- atomic H adsorbed on Rh(211) precovered with 5.6 O per nm², 1.07 nm² cell: optB88-vdW//rev-vdW-DF2 (remark: the same calculation in rev-vdW-DF2 missed its lab check on clean surfaces; the search may have missed a lower arrangement of the layer) E_f [reference species: H2(g)] -0.37 eV, adsorption energy difference from the bare surface (positive if weaker) 0.15 eV